{"formula": "rhombohedral AlGaIn₂O₆", "sg": "R3, #146", "xc": "r2SCANh", "remark": "doubtful: it includes the strain energy of another functional's geometry", "mixing enthalpy with respect to R3c AlInO₃ and R3c GaInO₃ [meV per atom]": 3.547}